DFT results

We ran r2SCAN+rVV10 on Al at the Co position (Al_Co) in La2Co2Si (R-3m) (substitution level 1/14) and found that its electronic DOS in a window of about ±0.4 eV centered on the Fermi energy is 0.935 states/eV per atom.

We ran HSE06 on a (110) slab of Ba2CaSeO6 (Fm-3m) (film thickness 8.7 Å) and found that its ionization potential (IP) is 5.96 eV.

We ran HSE06 on Pb2RuBiO6 (P21/c) (remark: not the ground state) and found that its ΔHf is -0.97 eV per atom.

When a (110) slab of Ti2WNi (P4/mmm) (film thickness 6.6 Å) is calculated with PBEsol, the vacuum work function is 4.53 eV.

When Sc2CoSi2 (P4/mbm) is calculated with HSE06, the calculated energy gap is 0.00 eV.

We ran rev-vdW-DF2 on Li at the Mg position (Li_Mg) in MgTaRuIr (F-43m) (substitution level 1/8) and found that its calculated gap between the highest occupied and lowest unoccupied levels is 0.000 eV.

When a (001) slab of LuVO4 (P2/c) (film thickness 7.6 Å) is calculated with PBEsol, the electron affinity χ is 4.93 eV.

We ran HSE06+D3(BJ) on Sc at the Ga position (Sc_Ga) in GaS (R-3m) (substitution level 1/14) (remark: doubtful: it includes the strain energy of another functional's geometry) and found that its substitutional energy is -1.35 eV.

We ran r2SCAN on a (11-20) film of TiCoAl2 (about 8 Å thick (on the ordered crystal's own axes)) (remark: doubtful: the run may have ended in a false, metastable or unconverged electronic or spin state) and found that its net spin moment is 0.48 μB per atom.

When a (11-20) slab of Sc3HfC2Sb2 (P3m1) (film thickness 6.7 Å) is calculated with r2SCAN (remark: doubtful: the gap is so narrow that the bands may be crossed or inverted), the calculated minimum direct energy gap is 0.128 eV.

When a (101) slab of ScPd5Zn4 (P4/mmm) (film thickness 9.3 Å) is calculated with PBEsol (remark: doubtful), the electronic DOS in a window of about ±0.2 eV centered on the Fermi energy is 0.364 states/eV per atom.

When Cl substituting for Se in Nb5Se4 (I4/m) (1 in 12) is calculated with PBEsol, the electronic DOS in a window of about ±0.4 eV centered on the Fermi energy is 0.548 states/eV per atom.